First-principles data

compound	space group	case	theory	remark	result	experiment
GaPtV<sub>6</sub>	#200	neutral v<sub>Ga</sub> center, 32-atom cell, μ<sub>i</sub> = μ<sub>i</sub>(pure element)	r²SCAN	-	formation energy 4.09 eV	-
SnSc<sub>2</sub>Mg	#123	-	r2SCAN+SOC	-	density of states within about 0.4 eV of the Fermi energy 0.908 states/eV per atom	-
Sn2PtS6	C2/m	sheet, 1 layer	HSE12	-	calculated VBM–CBM gap 2.77 eV	-
(11-20) AuLiH<sub>2</sub> surface	#166	4.7 Å thick	HSE12	-	VBM depth below vacuum 5.68 eV	-
BTO	#38	-	HSE06	-	calculated largest E<sub>g</sub> near the Fermi energy 3.905 eV; calculated occupied-unoccupied gap 3.905 eV	BaTiO3 (perovskite): band gap = 3.4 eV (thermal gap (electron-hole ionisation enthalpy), extrapolated to 0 K)
In<sub>3</sub>Ni<sub>5</sub>	#65	-	PBEsol+DMFT	-	maximum PM-phase persistent d-shell moment 0.115 μ_B; max. instantaneous d moment 0.998 μ_B; effective mass enhancement 1.488	-
(11-20) GaAuTi<sub>4</sub>C<sub>2</sub> surface	#187	4.6 Å thick	HSE06	-	density of states within about 0.2 eV of the Fermi energy 0.532 states/eV per atom	-
Sc<sub>10</sub>BC	#12	-	SOGGA	doubtful: it includes the strain energy of another functional's geometry	E<sub>f</sub> -0.07 eV atom⁻¹	-